BEEF-vdW predicts that the F<sub>Si</sub> defect (site 2 of 3) in open-framework elemental silicon (Si24) (substitution level 1/36) (remark: doubtful: it includes the strain energy of another functional's geometry) has a substitution energy of -0.97 eV.
LDA predicts that mercury on the scandium site in cubic SrSc<sub>2</sub>O<sub>4</sub> in No. 227 (1-in-8 replacement) (remark: doubtful: it includes the strain energy of another functional's geometry) has a substitution energy of 9.54 eV.
LDA gives the S<sub>Se</sub> defect (6-fold site) in rhombohedral Sb<sub>10</sub>Se<sub>3</sub> in R-3m (substitution level 1/12) (remark: doubtful: it includes the strain energy of another functional's geometry) a substitution energy of -0.09 eV.
r2SCAN predicts that Cd substituting for Ir in IrO2 in Pa-3 (1 in 16) has a substitution energy of 0.36 eV.
PET-OMat-S (machine-learned potential) predicts that the Sn<sub>Al</sub> defect (site 1 of 2) in orthorhombic GaAl<sub>3</sub>P<sub>4</sub> in Pmm2 (substitution level 1/12) has a substitution energy of 1.43 eV.
r²SCAN+SOC gives Cd substituting for Al in TiCu2Al in Fm-3m (1 in 8) a substitution energy of 0.96 eV.
PBEsol predicts that Y substituting for Pt in fluorite-type PtSn2 in Fm-3m (1 in 8) has a substitution energy of 2.00 eV.
r²SCAN+rVV10 gives the Mg<sub>Li</sub> defect in orthorhombic LiScTi<sub>2</sub>O<sub>6</sub> in Pmc2<sub>1</sub> (substitution level 1/4) (remark: doubtful: it includes the strain energy of another functional's geometry) a substitution energy of 0.27 eV.